Formula	Space group	System	Theory	Remark	Result
Li2In2SiS6	Cc	neutral Li-on-Si antisite, 44-atom cell, from the pure elements	LDA	doubtful: it includes the strain energy of another functional's geometry	defect formation energy 2.52 eV
ClI2Zr	Amm2, orthorhombic	tellurium at the iodine position (Te_{I}) (site 2 of 3), substituted fraction x = 1/16	LDA	doubtful: it includes the strain energy of another functional's geometry	substitution energy 0.59 eV
MgIn2SnAs4	I-42m	Ga substituting for Mg, 1 in 4	PET-MAD-S 1.6+D3(BJ) (machine-learned potential)	-	substitution energy 0.60 eV
Y2PtTe (yttrium platinum telluride)	R3m, rhombohedral	(11-20)-oriented surface, film thickness 8.3 Å	PET-OMAD-S (machine-learned potential)	-	surface energy 0.99 J/m2
Ti5Mo intermetallic	P-1, triclinic	(001)-oriented surface, film thickness 6.6 Å	HSE06	-	work function 4.29 eV
CaAuAs	P31m	Si substituting for As (next to 3 Au and 6 Ca), 1 in 9	r2SCAN	-	lattice constant a 7.203 Å; lattice constant c 4.231 Å; mean distance from the doped site to its 9 nearest neighbours 2.860 Å; change in volume per atom 0.054 %
Y2CoMnO6 (yttrium cobalt manganese oxide)	P2_1/c, monoclinic	(010)-oriented surface, film thickness 11.1 Å	HSE12s	doubtful: this k-mesh is coarse for a metal	electron affinity 4.68 eV
GeNi2SiTi2	Pmc2_1, orthorhombic	(110)-oriented surface, film thickness 9.7 Å	HSE06	-	calculated band gap 0.00 eV
RhPtGe (rhodium platinum germanide)	F-43m, cubic	cobalt at the rhodium position (Co_{Rh}), substituted fraction x = 1/8	r2SCAN-L	doubtful: it includes the strain energy of another functional's geometry	substitution energy 1.01 eV
HfTaNb2C4	R3m	(11-20) surface, 6.3 Å film	PET-MAD-S 1.6 (machine-learned potential)	-	surface energy 3.50 J/m2
Au4Cu intermetallic	I4/mmm, tetragonal	(001)-oriented surface, film thickness 9.7 Å	r2SCAN+D4	-	work function 5.14 eV
TaMo3Se8 (tantalum molybdenum selenide)	P-6m2, hexagonal	bismuth at the selenium position (Bi_{Se}) (site 3 of 4), 12.5% Bi substitution	r2SCAN+D3(BJ)	-	lattice constant a 3.339 Å; lattice constant c 26.56 Å; mean distance from the doped site to its 3 nearest neighbours 2.974 Å; change in volume per atom 2.348 %